First-principles data

Σ3 [1-10] (441)/(225) asymmetrical tilt grain boundary in diamond-structure silicon; DFT (PBEsol) (remark: from thin grains and few k-points, so it can be tenths of an eV off); calculated band gap Eg: 0.00 eV